DFT results

Within r²SCAN, oxygen-vacancy–fluorine complex near the interface of an amorphous Al2O3 film on amorphous SiO2 (5.2 Å into the amorphous Al2O3 from interface 1) (remark: one site in one model; not checked against measurements) is found to have a binding energy (positive if bound) relative to a free F atom (charge 0 before and after) of 6.16 eV, a binding energy (positive if bound) relative to a free F atom (charge -1 before and after) of 6.85 eV and a binding energy (positive if bound) relative to a free F atom (Fermi level at the CBM of amorphous Al2O3) of 6.52 eV. Within r²SCAN, (V_N + F) near the interface of polar-oriented GaN with overlying Si3N4 (1.4 Å into the amorphous Si3N4 from interface 2, the N face, (000-1), of GaN against Si3N4) (remark: one site in one model; not checked against measurements) is found to have a binding energy (positive if bound) relative to a free F atom (charge 0 before and after) of 6.00 eV, a binding energy (positive if bound) relative to a free F atom (Fermi level at the VBM of GaN) of 5.89 eV, a binding energy (positive if bound) relative to a free F atom (Fermi level at mid-gap of GaN) of 4.71 eV and a binding energy (positive if bound) relative to a free F atom (Fermi level at the CBM of GaN) of 5.27 eV. C on O's site with added F near the interface of amorphous SiO2 on amorphous InGaZnO4 (model 2) (6.6 Å into the amorphous InGaZnO4 from interface 1) was studied in HISS (remark: one site in one model; includes a wider rearrangement of the stack; an unsure charge correction; not checked against measurements), where its binding energy (positive if bound) relative to a free F atom (Fermi level at the VBM of amorphous InGaZnO4) equals 0.58 eV and its binding energy (positive if bound) relative to a free F atom (Fermi level at mid-gap of amorphous InGaZnO4) equals 2.36 eV.